Computed values

We ran r2SCAN on r2SCAN+rVV10 geometries on a surface Ru atom (bonded to 9 Ru, and to C of the adsorbate; 0.2 Å above the adsorbate-free surface's top heavy atom; one of 2 alike) beside the adsorbed product of the step W(CO)6 → W(CO)5* + CO* on clean Ru(0001) surface (0.99 nm⁻² coverage) (remark: the product may have lower forms) and found that its net Bader charge of the ruthenium atom in the ground state is 0.10 e, its Bader charge on Ru in the core-hole state, including the charge of the hole is -0.19 e and its CLS_max − CLS_min for Ru 3d5/2 over like atoms (initial state) is 0.06 eV.
When nitrogen replacing oxygen paired with magnesium replacing titanium in anatase (TiO2) (spin-1/2 center with charge 0, near-Cs symmetry) is calculated with r2SCAN on HSE06 geometries, the total spin population on the Mg atoms is 0.00 electrons, the total spin population on the N atoms is 0.66 electrons, the total spin population on the O atoms is 0.35 electrons and the total spin population on the Ti atoms is -0.02 electrons.
We ran DFT (r2SCAN) on nitrogen replacing oxygen paired with aluminum replacing scandium in C-type Sc2O3 (charge +4, C1 symmetry, local vibrational mode: the 3rd highest of 6 found about its light atoms) and found that its fractional contribution of the defect's aluminum atom to the kinetic energy of the mode is 0.44, its fractional contribution to the kinetic energy of the mode from one oxygen atom located 1.74 Å from the defect aluminum is 0.28, its fractional contribution to the kinetic energy of the mode from one oxygen atom located 1.75 Å from the defect aluminum is 0.22 and its displacement angle θ relative to ⟨110⟩ (defect Al) is 1 deg.
When Mg on Si's site next to Sc on Si's site in 4H-SiC [P63mc] (4H polytype, charge -1, Cs symmetry) is calculated with HSE06 at r2SCAN's lattice (remark: the ground state's spin is unsure), the mean Mg–C distance (defect Mg to 4 C neighbours) is 2.082 Å.
When the gas-phase dissociation Sc(vinyl)3 → Sc(vinyl)2 + C2H3 is calculated with ωB97M-V//ωB97X-D3(BJ) (remark: not checked against measurements), the bond dissociation energy at 0 K is 3.60 eV.
When a hydrogen interstitial paired with magnesium replacing aluminum in w-AlN (spin magnetic moments of 1 and 0 μB in charge states -1 and -2, respectively) is calculated with HISS (remark: one charge is never the lowest (negative U); the pair isn't bound at some charges), the mass-weighted displacement ΔQ between charge states -1 and -2 is 1.54 amu^½ Å and the largest atom displacement on changing charge state, -1/-2 is 0.32 Å.
We ran DD-RSH-CAM on Si on Se's site in rhombohedral Bi2Se3 [R-3m] (on the 6c site with 3 Bi neighbours at a mean 2.85 Å) (remark: spin-orbit coupling matters here, and is left out; this method missed its lab check) and found that its charge-state transition level (0/4+) referenced to the VBM is 0.51 eV and its charge-state transition level (0/4+) under the CBM is 0.23 eV.
When a bilayer of WSiGeN4 (N-Si-N-W-N-Ge-N from the bottom) on MoSi2N4 sliding from AbBcBbA BaAcAaB to AbBcBbA CbBaBbC stacking (stacking listed bottom to top, anions in uppercase, layers strained to a common in-plane lattice constant) is calculated with r2SCAN+rVV10 (remark: not checked against measurements), the in-plane lattice constant is 2.917 Å, the equi-biaxial in-plane strain ε_∥ in MoSi2N4 is 0.9 %, the biaxial strain of the WSiGeN4 (N-Si-N-W-N-Ge-N from the bottom) layer is -0.94 %, the magnitude of the electrostatic potential step across a lone WSiGeN4 layer on this lattice is 0.557 V, the change in the vacuum-to-vacuum electric potential difference, top minus bottom is 0.8 mV and the half the magnitude of the change in 2D out-of-plane polarization on switching is 0.003 pC/m.
We ran r2SCAN+rVV10 on one C atom on free-standing graphene with a divacancy whose 4 rim atoms are replaced by N (where it lands) and found that its separation from the middle plane of the host sheet is 0.42 Å, its net atomic charge of C from Bader analysis is 0.92 e, its on-site magnetic moment of C within the PAW radius is 0.00 μ_B, its smallest separation between the guest carbon and any nitrogen atom of the host sheet is 1.40 Å, its maximum displacement of the membrane atoms is 0.34 Å and its total magnetization is 0.00 μ_B.
When gaseous Fe(C2H4)(CO)4 (name: tetracarbonyl(ethylene)iron) is calculated with binary-encounter-Bethe (BEB) theory on G0W0 levels//ωB97X-D3(BJ) (remark: not checked against measurements), the total ionization cross section at an incident electron energy of 10 eV is 0.411 Å², the total ionization cross section at an incident electron energy of 12 eV is 1.09 Å², the total ionization cross section at an incident electron energy of 15 eV is 2.30 Å², the total ionization cross section at an incident electron energy of 20 eV is 5.97 Å², the total ionization cross section at an incident electron energy of 30 eV is 12.6 Å² and the total ionization cross section at an incident electron energy of 50 eV is 18.8 Å².
We ran r2SCAN ΔSCF on a W atom (bonded to 1 H at 1.85 Å, 2 O at 2.14 to 2.18 Å and 6 W at 2.70 to 3.29 Å; bonded to the added H; in the electrode's outer plane) at interstitial H (1.2 Å outside the electrode's outer plane) in a stack of W(110)–amorphous HfO2–W(110) junction with O added at an areal density of 6.2 nm⁻² (remark: atoms' shifts narrowly missed their lab check; one small model of the interface; the stack has a lower, rebuilt form) and found that its defect-induced shift in the W 4f binding energy of the same atom is 0.10 eV.
We ran r2SCAN with semicore states on the 60 Zn atoms in a-Ga-Zn-O (cation ratio Ga:Zn = 1:5) (quenched sample no. 3, free of defects) (remark: such values missed their lab check; a learned potential made the glass) and found that its mean absolute ⁶⁷Zn quadrupolar coupling constant C_Q over all sites is 22.5 MHz, its mean absolute value of C_Q (e²qQ/h) for ⁶⁷Zn in the 47 ZnO4 polyhedra is 22.6 MHz and its mean absolute value of C_Q (e²qQ/h) for ⁶⁷Zn in the 11 ZnO5 polyhedra is 17.0 MHz.
We ran r2SCAN+rVV10//rev-vdW-DF2 on atomic H adsorbed on Al-terminated γ-TiAl(110) precovered with 10.2 CH3 per nm² (simulation cell of 1.37 nm² in the surface plane) (remark: the same calculation in rev-vdW-DF2 missed its lab check on clean surfaces; the surface itself rearranges; the layer rearranges into a lower form than its reference; may include a further rebuilding of the surface; the slab's lower magnetic state isn't used) and found that its formation energy with H2(g) as the reference state is -0.88 eV and its ΔE_ads relative to the clean surface (positive = weaker adsorption) is -0.25 eV.
We ran DFT (r2SCAN) on an In atom (bonded to 5 O; 3.74 Å from the defect) at an O vacancy (charge 0; the missing O was bonded to 1 In and 3 Zn; nearest metals Zn at 1.5 Å, Zn at 1.6 Å, Zn at 1.6 Å, In at 2.4 Å and Zn at 3.6 Å) in amorphous indium gallium zinc oxide with an atomic ratio of In:Ga:Zn = 1:1:4 (remark: not checked against measurements; a learned potential made the glass; with the core hole its sign may differ) and found that its ΔE_B(In 1s, initial state) with respect to the pristine-film In average is 0.17 eV and its initial-state In 1s core-level binding energy shift relative to the same atom in the defect-free structure is 0.05 eV.
We ran hybrid DFT (HSE06) on a silicon-on-hafnium antisite defect paired with aluminum replacing silicon in zircon-type HfSiO4 (charge 0, spin 1/2, about C1 symmetry, nucleus: O with 2 Si at 1.64 to 1.93 Å and 1 Hf at 2.19 Å, 2.48 Å from the atom with the most spin) (remark: a lower, rearranged state exists) and found that its Fermi contact hyperfine coupling a_iso of ¹⁷O is -9.97 MHz, its ¹⁷O dipolar hyperfine coupling T (A∥ = a_iso + 2T) is -2.62 MHz, its nuclear quadrupole coupling constant of ¹⁷O is 4.41 MHz, its asymmetry parameter η is 0.43, its N↑ − N↓ in the atom's Voronoi cell is 0.014 electrons and its integrated s spin density inside the atomic PAW sphere is 0.001 electrons.
When Al(CH2CHCH2)(C2H5)2 adsorbed on the Al-terminated NiAl(100) surface is calculated with rev-vdW-DF2 (remark: some starts fell apart, so it may be short-lived), the adsorption-induced change in zero-point energy is -0.05 eV, the change in work function due to adsorption of one adsorbate per 1.0 nm² is -0.11 eV and the highest harmonic vibrational frequency of the adsorbate is 2976 cm-1.
We ran HSE06 ΔSCF on r2SCAN+rVV10 geometries on an O atom (bonded to C and Zr; one of 4 alike) of intact adsorbed Zr(OMe)4 on hydroxylated α-Al2O3(0001), with 15.3 bridging OH per nm² (coverage 0.73 per nm²) (remark: its lab check passed, but had no case like this) and found that its O 1s BE (vs. E_vac of the adsorbate-free surface, one-point calibration to experiment) is 534.70 eV and its O 1s BE shift from the substrate signal is 0.54 eV.
When atomic hydrogen bound to Ir(211) in the presence of 2.2 preadsorbed acac ligands per nm² (1.82 nm² cell, acac: acetylacetonate) is calculated with RPBE//rev-vdW-DF2 (remark: the same calculation in rev-vdW-DF2 missed its lab check on clean surfaces), the formation energy with H2(g) as the reference state is -0.30 eV.
When a rhodium interstitial in monoclinic HfO2 (charge 0, spin 1/2, about C1 symmetry, nucleus: O with 3 Hf at 2.07 to 2.15 Å and 1 Rh at 2.30 Å, 2.3 Å from the atom with the most spin) is calculated with PBEsol on HSE06 geometries (remark: this charge is never the stable one), the Fermi contact hyperfine coupling a_iso of ¹⁷O is -39.2 MHz, the ¹⁷O dipolar hyperfine coupling T (A∥ = a_iso + 2T) is -12.4 MHz, the nuclear quadrupole coupling constant of ¹⁷O is -2.07 MHz and the N↑ − N↓ in the atom's Voronoi cell is 0.082 electrons.
When beryllium replacing indium in bixbyite In2O3 (Be_In with charge +3, C2 host site, relaxed off-site configuration, phonon scattering by free carriers ignored) is calculated with PBEsol (partly with r2SCAN force constants) + T-matrix and Boltzmann transport (remark: the same calculation in r2SCAN missed its lab check on dopants that give free carriers; the defect's scattering is probably a little low), the phononic thermal conductivity at 300 K with 1 × 10¹⁷ defects per cubic centimeter is 12.8 W/mK, the lattice thermal conductivity κ_L (300 K, 1e18 defects/cm³) is 12.7 W/mK, the phonon contribution to the thermal conductivity at 300 K with 1 × 10¹⁹ defects per cm³ is 12.3 W/mK, the κ_L at 300 K with 1 × 10²⁰ defects/cm³ is 9.64 W/mK and the lattice thermal conductivity at 300 K for a defect concentration of 1 × 10²¹ cm⁻³ is 5.07 W/mK.
When a Ga atom (bonded to 5 O; 3.87 Å from the defect) at an O vacancy holding one H (charge +1; as H on metal; the missing O was bonded to 3 Ga; nearest metals Ga at 1.6 Å, Ga at 2.8 Å, Ga at 2.9 Å, In at 3.1 Å and Ga at 3.5 Å) in a-In-Ga-O (cation ratio In:Ga = 1:2) is calculated with HSE06 on r2SCAN geometries (remark: such values missed their lab check; a learned potential made the glass), the ⁷¹Ga quadrupolar coupling constant C_Q is 12.2 MHz.
We ran RPBE ΔSCF on r2SCAN+rVV10 geometries on a C atom (in C5MoO5; bonded to O, and to 3 Pt of the surface) of reacted Mo(CO)6 (split into C5MoO5 (on Pt) and CO (on Pt)) on bare Pt(111) (coverage 0.94 per nm²) (remark: its lab check passed, but had no case like this; other products may be lower) and found that its C 1s BE (vs. E_F, one-point calibration to experiment) is 285.73 eV.
We ran DFT (r2SCAN) on an In atom (bonded to 5 O; to 6 O without the defect; 3.58 Å from the defect) at interstitial H (charge -1; as a hydroxyl; nearest metals Zn at 2.4 Å, Ga at 2.6 Å, In at 2.7 Å, In at 2.8 Å and Ga at 3.0 Å) in amorphous In-Ga-Zn oxide (In:Ga:Zn = 2:3:1) (remark: not checked against measurements; a learned potential made the glass; it may ionize in a larger cell; metals trap two of the electrons, and in HSE06 such forms are almost never as stable as charge +1; without the cell's charged background, about 0.2 eV higher per unit of positive charge; with the core hole its sign may differ) and found that its ΔE_B(In 1s, initial state) with respect to the pristine-film In average is 0.37 eV and its initial-state In 1s core-level binding energy shift relative to the same atom in the defect-free structure is 0.41 eV.
When interstitial Ir in amorphous CaMgSi2O6 (charge state q = +3, electron chemical potential at midgap, average over the cells' most stable sites) is calculated with HSE06 on r2SCAN geometries (remark: not checked against measurements; a learned potential made the glass), the dissolution energy with respect to a free Ir atom is -2.47 eV.